First-principles data

r²SCAN run on Pd8Sm3Sb4 [Fm-3m] finished: G = 32 GPa, tensile modulus = 89 GPa
r²SCAN run on Mg11Ba2Tl2Sb2F34 [P-1] finished: G = 33 GPa, tensile modulus = 83 GPa
r²SCAN run on W2Ta [P-3m1] finished: G = 110 GPa, tensile modulus = 292 GPa
r2SCAN+U run on Mo4La5O16 [P1] finished: G = 59 GPa, tensile modulus = 155 GPa
r²SCAN run on Be2LiBO4 [Pmn21] finished: G = 141 GPa, tensile modulus = 342 GPa
r²SCAN run on Sc3ON2 [Immm] finished: G = 157 GPa, tensile modulus = 376 GPa
r²SCAN run on Sn2GeOsS4 [P1] finished: G = 45 GPa, tensile modulus = 112 GPa
r²SCAN run on Ga3MgGeN5 [C2221] finished: G = 103 GPa, tensile modulus = 261 GPa
r2SCAN+U run on PtNiO3 [Pna21] finished: G = 107 GPa, tensile modulus = 278 GPa
r2SCAN+rVV10 run on InBa11Sb2As7 [Iba2] finished: G = 20 GPa, tensile modulus = 49 GPa
r²SCAN run on ZrMgSc2B4N2 [R-3m] finished: G = 161 GPa, tensile modulus = 375 GPa
r2SCAN+rVV10 run on GaHgLiTe3 [C2221] finished: G = 14 GPa, tensile modulus = 37 GPa
r²SCAN run on Pt2NdB2C [I4/mmm] finished: G = 87 GPa, tensile modulus = 230 GPa
r²SCAN run on Sc2B2C [R-3m] finished: G = 144 GPa, tensile modulus = 337 GPa
r²SCAN run on ScV3B8 [P6/mmm] finished: G = 253 GPa, tensile modulus = 576 GPa
PBEsol run on LiBa3Nb2O5(BO3)2F [Amm2] finished: G = 28 GPa, tensile modulus = 76 GPa